Simulation summary

* CH$_{3}$ adsorbed on Rh(111) already carrying 11.9 F adatoms per square nanometre, 1.01 nm² cell: rev-vdW-DF2 (remark: this method missed its lab check on clean surfaces) adsorption energy (negative values indicate binding) -1.86 eV, change in adsorbate binding energy from the clean surface (positive = weakened, negative = strengthened) 0.27 eV
* SiH2Cl2 adsorbed on Si-terminated Mo3Si(110) precovered with 17.0 O per nm², 1.35 nm² cell: r²SCAN+rVV10//rev-vdW-DF2 (remark: the same calculation in rev-vdW-DF2 missed its lab check on clean surfaces; the surface itself rearranges; the layer rearranges into a lower form than its reference; it may split as it lands; the search may have missed a lower arrangement of the layer; may include a further rebuilding of the surface) adsorption energy (negative values indicate binding) -0.46 eV
* SiH4 adsorbed on Si-terminated NiSi2(111) precovered with 9.5 Cl per nm², 1.15 nm² cell: RPBE//rev-vdW-DF2 (remark: the same calculation in rev-vdW-DF2 missed its lab check on clean surfaces; the surface itself rearranges) adsorption energy (negative values indicate binding) 0.09 eV, change in adsorbate binding energy from the clean surface (positive = weakened, negative = strengthened) 0.00 eV
* AlH$_{3}$(N(CH$_{3}$)$_{3}$) on the Mo(110) surface at an Al precoverage of 14.3 per nm², 1.12 nm² cell: RPBE//rev-vdW-DF2 (remark: the same calculation in rev-vdW-DF2 missed its lab check on clean surfaces) adsorption energy (negative values indicate binding) -0.83 eV